Calculated properties

Compound & Symmetry & Case & Functional & Remark & Result \\
\hline
CdTe & - & Si$_{\mathrm{Te}}$ center, 1 of 16 replaced & GGA-PBEsol & doubtful & net spin magnetisation per cell 0.222 μB; max. atomic spin moment m$_s$ 0.025 μB \\
ordered Hf$_{0.5}$Zr$_{0.5}$VSe$_4$ & C2/m & atomically thin sheet, 1L & HSE12s & - & net spin moment 0.23 Bohr magnetons per atom \\
Pt$_3$In$_2$ & P6$_3$/mmc & Rh$_{\mathrm{Pt}}$ center, 1 of 24 replaced & r²SCAN & - & length of lattice vector a 5.608 Å; lattice parameter c 13.81 Å; average distance from the dopant site to its 11 nearest neighbors 2.808 Å; change in average atomic volume -0.234 % \\
Ba$_4$N$_4$ClF & C2 & - & optPBE-vdW & - & average DOS within approximately ±0.4 eV of the Fermi level 0.400 states/eV per atom \\